[r2SCAN shifted to the HSE06 gap + SOC] Cs6PbF8 (space group #148): direct absorption edge (α = 1 μm⁻¹) = 5.70 eV, theoretical onset energy in excess of the band gap Eg = 0.03 eV, direct absorption edge (α = 10 μm⁻¹) = 5.70 eV, direct absorption coefficient at 589 nm = 0.00 per μm, theoretical maximum power conversion efficiency of a 0.5 μm thick solar cell from direct absorption = 0.0 %